Calculated properties

formula  space group  case  functional  remark  defect formation energy [eV]
β-Si3N4  P63/m  neutral N vacancy (site 1 of 2), 28-atom cell, N-rich  GGA-PBE  -  5.56
ZrSi2-type hafnium disilicide  -  neutral silicon vacancy (V$_{Si}$) (next to 6 Hf and 2 Si), 30-atom cell, Si-rich  r²SCAN  -  0.64
HfZr3O8  Amm2  neutral O vacancy (site 2 of 6), 24-atom cell, from the pure elements  GGA-PBE  doubtful: it includes the strain energy of another functional's geometry  5.77
cubic ordered BaZr$_{0.5}$Ti$_{0.5}$O$_3$  Fm$\bar{3}$m  neutral titanium vacancy (V$_{Ti}$), 40-atom cell, from the pure elements  MACE-MPA-0+D3(BJ) (machine-learned potential)  -  15.01
tetragonal ZrNbCN  P4/mmm  neutral carbon vacancy (V$_{C}$), 32-atom cell, from the pure elements  SevenNet-0 (machine-learned potential)  -  1.17
TiCoSi  P31m  neutral Co-on-Si antisite (next to 6 Co and 3 Ti), 27-atom cell, from the pure elements  GGA-PBE  -  1.85
orthorhombic ordered TiSi$_{0.5}$Ge$_{0.5}$  Pmmm  neutral titanium-on-silicon antisite (Ti$_{Si}$), under -1.2% of biaxial strain in the (100) plane (on the ordered crystal's own axes), 32-atom cell, from the pure elements  PET-OMat-S (machine-learned potential)  -  0.44
monoclinic Cu$_2$H  C2/m  neutral boron interstitial (B$_{i}$), 36-atom cell, H-rich  r²SCAN+D3(BJ)-ATM  doubtful: it includes the strain energy of another functional's geometry  1.99
In2GaAlO6  P-6m2  neutral Ga-on-In antisite, 30-atom cell, from the pure elements  GGA-PBE  doubtful: it includes the strain energy of another functional's geometry  -0.98
Pd5InP  P4/mmm  neutral Pd-on-P antisite, 28-atom cell, from the pure elements  PET-OMAD-S (machine-learned potential)  -  4.04
orthorhombic Co$_3$NiSi$_8$  Cmmm  neutral nickel-on-silicon antisite (Ni$_{Si}$) (next to 2 Co and 2 Ni), 24-atom cell, from the pure elements  GGA-PBE  doubtful: it includes the strain energy of another functional's geometry  1.02
MoReS$_4$  -  neutral sulfur vacancy (V$_{S}$) (next to 1 Mo and 2 Re) in a sheet, 36-atom cell, from the pure elements  PET-OMat-S (machine-learned potential)  -  1.14
trigonal ordered In$_{0.5}$Ga$_{0.5}$N  P3m1  neutral gallium vacancy (V$_{Ga}$) (site 1 of 2), under +1.5% of biaxial strain in the (0001) plane (on the ordered crystal's own axes), 32-atom cell, from the pure elements  PET-OMat-S (machine-learned potential)  -  6.55
In7As6Sb  I-4m2  neutral Cu interstitial, 28-atom cell, from the pure elements  SevenNet-l3i5 (machine-learned potential)  -  1.02
monoclinic ordered Ge$_{0.3}$Si$_{0.7}$  Cm  neutral germanium-on-silicon antisite (Ge$_{Si}$) (site 7 of 7), 30-atom cell, Si-rich  PET-MAD-S 1.6 (machine-learned potential)  -  0.00
tetragonal ordered Sn$_{0.5}$Si$_{0.5}$C  P$\bar{4}$m2  neutral tin vacancy (V$_{Sn}$), 32-atom cell, from the pure elements  r²SCAN  -  5.30
orthorhombic GeSi$_{11}$  Pmm2  neutral silicon vacancy (V$_{Si}$) (site 3 of 7), 24-atom cell, Si-rich  LDA  doubtful: it includes the strain energy of another functional's geometry  3.86
Ti4IrNi3Si4  Pm  neutral Ti vacancy (next to 2 Ir, 4 Ni and 5 Si), 24-atom cell, from the pure elements  GGA-PBEsol  -  3.91
orthorhombic ordered Mg$_{0.5}$Zn$_{0.5}$F$_2$  Cmmm  neutral hydrogen interstitial (H$_{i}$), under -2% of biaxial strain in the (001) plane ({001} on the underlying tetragonal axes), 24-atom cell, from the pure elements  PET-OMat-S (machine-learned potential)  -  2.94
PbSnO2  P4mm  neutral Sn vacancy, 32-atom cell, from the pure elements  LDA  doubtful: it includes the strain energy of another functional's geometry  3.11
rhombohedral ordered Ga$_{0.75}$Al$_{0.25}$P$_{0.5}$As$_{0.5}$  R3m  neutral phosphorus vacancy (V$_{P}$) (site 2 of 2), 32-atom cell, from the pure elements  MACE-MPA-0 (machine-learned potential)  -  2.83
monoclinic ordered Hf$_{0.5}$Zr$_{0.5}$H$_2$  C2/m  neutral nitrogen interstitial (N$_{i}$), 24-atom cell, from the pure elements  PET-OMat-S (machine-learned potential)  -  -0.67
trigonal Cs$_3$ScV$_2$O$_8$  P$\bar{3}$m1  neutral cesium vacancy (Vac$_{Cs}$) (12-fold site), 28-atom cell, from the pure elements  vdW-DF-cx  doubtful: it includes the strain energy of another functional's geometry  5.17
trigonal Ga$_4$Al$_2$N$_5$P  P3m1  neutral gallium vacancy (V$_{Ga}$) (site 4 of 4), 36-atom cell, from the pure elements  r²SCAN  doubtful: it includes the strain energy of another functional's geometry  6.16
orthorhombic bismuth selenide (Bi$_2$Se$_3$)  Pnma  neutral selenium vacancy (V$_{Se}$) (site 2 of 3), 40-atom cell, Bi-rich  PBE+D3(BJ)  -  1.07
tetragonal In$_2$AlAs$_3$  I$\bar{4}$m2  neutral arsenic-on-aluminum antisite (As$_{Al}$), 30-atom cell, from the pure elements  revTPSS  doubtful: it includes the strain energy of another functional's geometry  2.07
tetragonal MnFe$_2$Co$_6$Si$_3$  I4/mmm  neutral cobalt vacancy (V$_{Co}$) (next to 4 Fe and 4 Si), 24-atom cell, from the pure elements  GGA-PBE  -  0.82
trigonal NbMoSSe$_3$  P3m1  neutral niobium vacancy (V$_{Nb}$), 24-atom cell, from the pure elements  PBE+D3(BJ)  -  4.14
rhombohedral ordered In$_{0.5}$Ga$_{0.25}$Al$_{0.25}$As  R3m  neutral indium vacancy (V$_{In}$) (site 2 of 2), 32-atom cell, from the pure elements  GGA-PBEsol  doubtful  2.85
AsSbSTe$_2$  -  neutral sulfur-on-arsenic antisite (S$_{As}$) in a sheet, under +1.5% of biaxial strain in its plane, 35-atom cell, from the pure elements  SevenNet-l3i5+D3(BJ) (machine-learned potential)  -  0.26
Janus PtSSe  P3m1  neutral S interstitial, 27-atom cell, from the pure elements  PET-MAD-S 1.6 (machine-learned potential)  doubtful: it includes the strain energy of another functional's geometry  3.35
half-Heusler LuNiSb  F-43m  neutral Sb vacancy, 24-atom cell, from the pure elements  AM05  -  4.88